Calculated properties

Q: What does DFT-r2SCAN give for a neutral Sn vacancy in LaSn₂Se₂I₃ (space group Cmcm, no. 63)?
A: The net moment change per monovacancy (ΔM_vac) is 0.47 Bohr magnetons.

Task: estimate the DD-RSH-CAM with spin-orbit coupling result for CuBe2GaSe4 (space group I-4).
Answer: computed band gap 2.92 eV

Q: What does DFT-r2SCAN give for the lead hafnium oxide Pb₃HfO₈ (space group P2/c, no. 13) (remark: no self-trapped carrier was found)?
A: The EST (electron) is 0.00 eV.

Task: estimate the r2SCAN+rVV10 result for the thallium tin telluride Tl₂SnTe₅ (space group I4/mcm, no. 140).
Answer: modulus of rigidity (G) 14 GPa and Young's modulus 35 GPa

Task: estimate the r2SCAN+U+rVV10 result for the (20-1) surface of MnH4P2O6 (space group C2/c).
Answer: E_surf 0.24 J/m^2

Task: estimate the DFT-r2SCAN result for ordered Ge₀.₅Si₀.₅ (space group P2₁, no. 4).
Answer: E_form 0.01 eV/atom

Task: estimate the G0W0 with spin-orbit coupling result for Ca15Ge8SiO32 (space group P1).
Answer: computed band gap 5.01 eV

Task: estimate the r2SCAN+D4 result for the scandium tantalum sulfide Sc₂TaS₆ (space group R3̄, no. 148).
Answer: E_form -1.55 eV/atom

Q: What does r2SCAN+rVV10 give for the lanthanum platinum nitride LaPtN (space group I4/mmm, no. 139)?
A: The E_form is -1.17 eV/atom.

Task: estimate the DFT-PBEsol result for TiNi₆Pt₄ZnAl₈ (space group I4̄, no. 82).
Answer: incompressibility 184 GPa

Task: estimate the DFT-r2SCAN result for La₁₅MoO₁₆Se₃S₈Cl (space group Pm, no. 6).
Answer: modulus of rigidity (G) 32 GPa and Young's modulus 85 GPa

Task: estimate the r2SCAN+rVV10 result for the potassium silver palladium telluride K₂Ag₂PdTe₃ (space group P4/nmm, no. 129).
Answer: ρ 5.81 g/cm^3, energy above the convex hull of competing phases 59 meV per atom, cohesive energy 3.11 eV/atom and density of states at the Fermi level 0.31 per eV per atom

Q: What does r2SCAN+rVV10 give for Mg4TeSe2S (space group Pmm2)?
A: The net magnetization is 0.00 Bohr magnetons per atom.

Task: estimate the DFT-r2SCAN result for the (01-1) surface of Rb2PdGeO4 (space group P-1) (remark: perhaps lowered by a distortion).
Answer: E_surf 0.61 J/m^2

Task: estimate the DFT-r2SCAN result for Mg2Ti3Pd17Au6 (space group P4/mmm).
Answer: energy above the convex hull of competing phases 1 meV per atom, cohesive energy 4.33 eV/atom and density of states at the Fermi level 0.28 per eV per atom

Task: estimate the DFT-r2SCAN result for Sr₂LaN₂Cl (space group P3̄m1, no. 164).
Answer: net magnetization 0.00 Bohr magnetons per atom

Q: What does DFT-r2SCAN give for Ge₂MoN₄ (space group Imma, no. 74)?
A: The ρ is 6.69 g/cm^3, the energy above the convex hull of competing phases is 288 meV per atom, the cohesive energy is 4.71 eV/atom and the density of states at the Fermi level is 0.32 per eV per atom.

Task: estimate the DFT-r2SCAN result for Hf3Ge2 (space group Cmmm).
Answer: ρ 11.70 g/cm^3, cohesive energy 5.84 eV/atom and density of states at the Fermi level 0.422 per eV per atom

Q: What does DFT-r2SCAN give for the gallium chromium molybdenum oxide GaCrMo₂O₈ (space group Immm, no. 71)?
A: The E_form is -2.17 eV/atom.

Task: estimate the DFT-HSE06 result for La₃₁InO₃₂Se₈S₁₆ (space group Cmm2, no. 35).
Answer: computed band gap 3.05 eV

Task: estimate the DFT (LDA) result for SrNiRhGa₂ intermetallic (space group P4/nmm, no. 129).
Answer: modulus of rigidity (G) 35 GPa and Young's modulus 95 GPa

Task: estimate the r2SCAN+rVV10 result for the chromium tungsten oxide CrWO₆ (space group C2/m, no. 12).
Answer: modulus of rigidity (G) 42 GPa and Young's modulus 94 GPa

Q: What does DFT-r2SCAN give for WP₁₂O₂₄ (space group P1̄, no. 2)?
A: The ρ is 3.31 g/cm^3, the energy above the convex hull of competing phases is 65 meV per atom and the cohesive energy is 5.05 eV/atom.

Task: estimate the DFT-r2SCAN result for CaZr(AsO₄)(PO₄) (space group I4̄m2, no. 119).
Answer: ρ 4.28 g/cm^3, energy above the convex hull of competing phases 2 meV per atom and cohesive energy 5.79 eV/atom